Calculated properties

Calculations on Ag₂ZnGeSe₂Te₂ (C2, monoclinic) with DFT-LDA yield a frequency of the lowest Γ-point optical mode (negative values denote imaginary frequencies) of 37.20 1/cm. Calculations on Al₂In₂NP₃ (Cm, monoclinic) with PBE0 yield a calculated bandgap energy of 1.39 eV. Calculations on NbSnS₄ (P2/m, monoclinic) with HSE06+D3(BJ) yield a DOS near EF (about ±0.4 eV) of 0.296 states/eV per atom. Calculations on B2NP (R3m) (+4.5% biaxial strain in the (10-10) plane) with WC yield a volume of 9.5 Å³ per atom. Calculations on PtPdGeSi (Pmn2₁, orthorhombic) (constrained to the PtNiGeSi lattice) with DFT (PBEsol) yield an electron-phonon coupling constant λ of 0.274 and an electron MFP at room temperature of 11.83 nm. With DFT (PBEsol), we obtain for Mg₂AuCu₃ (R3̄m, rhombohedral) a room-temperature resistivity of 9.1 μΩ·cm. With r2SCAN meta-GGA, we obtain for PtSi₂ (Fm3̄m, cubic) (constrained to the NiSi₂ lattice) an average nearest-neighbor distance ⟨dNN⟩ of 2.331 angstrom and a mean Pt-site bond distance (CN = 8) of 2.331 angstrom. Calculations on RbBa₂TlI₆ (R3, rhombohedral) with HISS yield a calculated bandgap energy of 5.03 eV.